At the r2SCAN+rVV10 level, Nd-doped m-ZrO2 (P21/c), 6.25 cat% Nd, with 1.56% compensating O vacancies (clamped to the polar phase's (001) plane at 0% biaxial strain, in its own lowest orientation, one quasi-random Zr30Nd2O63 cell) shows an effective coordination number of Nd of 6.3, a mean bond length of Nd of 2.322 Å, an effective coordination number of Zr of 6.6, a mean bond length of Zr of 2.140 Å, an effective coordination number of O of 3.4 and a mean bond length of O of 2.146 Å.